First-principles data

Task: estimate the DFT (LDA) result for Mg4Zn3O7 [I4/mmm].
Answer: CBM effective mass 0.34 mₑ

Q: What does DFT (r2SCAN) give for Ca3HgF8 [Pm-3m]?
A: The CBM effective mass is 0.69 mₑ.

Task: estimate the DFT (r2SCAN) result for NaScRuH6 [F-43m].
Answer: CBM effective mass 0.84 mₑ

Q: What does vdW-DF2 give for Au2AsPSe8 [C2]?
A: The CBM effective mass is 0.69 mₑ.

Q: What does r2SCAN+D3(BJ) give for Sr3Ga3Ge2SbO14 [P321]?
A: The CBM effective mass is 0.39 mₑ.

Q: What does DFT (r2SCAN) give for PbCd4SeTe4 [R3m]?
A: The CBM effective mass is 0.33 mₑ.

Q: What does optB88-vdW give for SnPb4SeTe4 [C2/m] (remark: doubtful)?
A: The CBM effective mass is 0.13 mₑ.

Task: estimate the OFR2 result for In4Al3As2P5 [R3m].
Answer: CBM effective mass 0.10 mₑ

Q: What does DFT (r2SCAN) give for Sc4YN5 [I4/m] (remark: doubtful)?
A: The CBM effective mass is 0.24 mₑ.

Q: What does DFT (PBEsol) give for ordered MgS0.4Se0.2Te0.4 [R3m]?
A: The CBM effective mass is 0.22 mₑ.

Task: estimate the DFT (r2SCAN) result for ordered Cd0.25Hg0.25Zn0.5Se [P-42m].
Answer: CBM effective mass 0.08 mₑ

Q: What does TASK give for ordered Ga1.5Al0.5PBi [Amm2] (remark: doubtful: the gap is so narrow that the bands may be inverted)?
A: The CBM effective mass is 0.03 mₑ.

Task: estimate the LMBJ result for Mg2AgInTe4 [I-42m].
Answer: CBM effective mass 0.22 mₑ

Task: estimate the DFT (LDA) result for ScIn2Ga2N5 [Imm2].
Answer: CBM effective mass 0.16 mₑ

Q: What does HISS give for In6P2AsSb3 [P3m1] (remark: doubtful: the gap is so narrow that the bands may be inverted)?
A: The CBM effective mass is 0.05 mₑ.

Task: estimate the rSCAN result for AgF2H [P63/mmc].
Answer: CBM effective mass 0.56 mₑ

Task: estimate the TM result for Rb2KAt3 [P-3m1].
Answer: CBM effective mass 0.28 mₑ

Task: estimate the SOGGA result for ordered Ga0.4Al0.6P0.4Sb0.6 [R3m].
Answer: CBM effective mass 0.19 mₑ

Task: estimate the hybrid DFT (HSE06) result for SrCaPI [R3m].
Answer: CBM effective mass 0.44 mₑ

Task: estimate the DFT (r2SCAN) result for NaTlIn2Cl4 [P2/m].
Answer: CBM effective mass 0.50 mₑ

Task: estimate the r2SCAN+SOC result for ZnAl2HfN4 [I-42m].
Answer: CBM effective mass 0.49 mₑ

Task: estimate the DFT (PBEsol) result for Ca2SiF8 [C2/m].
Answer: CBM effective mass 0.59 mₑ

Task: estimate the mBJ result for Cd3BeSeTe3 [Pmm2].
Answer: CBM effective mass 0.18 mₑ

Task: estimate the DFT (r2SCAN) result for BaBi2B2O7 [R32].
Answer: CBM effective mass 0.60 mₑ

Task: estimate the MGGAC result for ordered In0.25Ga0.25Al0.5P0.5Sb0.5 [Pm].
Answer: CBM effective mass 0.24 mₑ

Q: What does DFT (r2SCAN) give for SrCu2S2 [I4/mmm]?
A: The CBM effective mass is 0.34 mₑ.

Q: What does r2SCAN+D3(BJ)-ATM give for Ag2SnTeO6 [R3]?
A: The CBM effective mass is 0.25 mₑ.

Q: What does optB88-vdW give for ordered Mg0.25Zn0.75Te0.75Se0.25 [Amm2]?
A: The CBM effective mass is 0.08 mₑ.

Task: estimate the DFT (r2SCAN) result for Mg3ZnSe4 [P4/mmm].
Answer: CBM effective mass 0.27 mₑ

Q: What does DFT (PBEsol) give for ordered Mg0.75Zn0.25Se0.5Te0.5 [Amm2]?
A: The CBM effective mass is 0.15 mₑ.

Q: What does AM05 give for CaZn7S5Se3 [P3m1]?
A: The CBM effective mass is 0.17 mₑ.

Q: What does hybrid DFT (HSE06) give for AgBO2 [C2/m]?
A: The CBM effective mass is 0.69 mₑ.